Computed values

SrLa2Ag (P4mm), (110) surface, 8.0 Å film by HSE03 (remark: doubtful: it includes the strain energy of another functional's geometry) => specific surface energy 0.6 J/m²
MgPb2S2Se (P3m1), (11-20) surface, 4.1 Å film by r2SCAN+rVV10 (remark: doubtful: it includes the strain energy of another functional's geometry) => specific surface energy 0.3 J/m²